First-principles data

At the DD-RSH-CAM level, Sc on Al's site in AlSb (F-43m) shows a Sc–Sb nearest-neighbour bond length for charge 0 of 2.80 Å and a Sc off-site displacement, q = 0 of 0.13 Å.